DFT results

Within PBE0@PBE, ordered Sn0.125Ge0.875S0.25Se0.75 (Pm) (+0.8% (001) biaxial strain) is found to have a computed band gap of 1.81 eV.
Within LDA (VWN), HfVAlC (P3m1) (P3m1 ordered phase, 50% dissimilar pairs) is found to have a computed band gap of 0.00 eV.